Ti3VSn2N2 in P3m1, #156; r²SCAN; Ti 3d partial density of states at the Fermi level per eV per Ti atom 0.95; V 3d partial density of states at the Fermi level per eV per V atom 1.04; Sn 5s partial density of states at the Fermi level per eV per Sn atom 0.031; Sn 5p partial density of states at the Fermi level per eV per Sn atom 0.20; N 2p partial density of states at the Fermi level per eV per N atom 0.067
Tb6Al3Si in I4/mcm, #140; r²SCAN; Tb 5d PDOS per atom integrated over occupied states 2.1; barycentre of the filled part of the Tb 5d band referenced to the Fermi energy -1.58 eV; Al 3p PDOS per atom integrated over occupied states 2.4; barycentre of the filled part of the Al 3p band referenced to the Fermi energy -1.46 eV; Si 3p PDOS per atom integrated over occupied states 3.1; barycentre of the filled part of the Si 3p band referenced to the Fermi energy -2.04 eV
Ca6PdAu5 in Cmmm, #65; r²SCAN; real part of the relative permittivity at 633 nm -5.5; ε2 at 633 nm 7.7
Y3Sc4 in C2/m, #12; r²SCAN; volume per atom 28.7 A^3/atom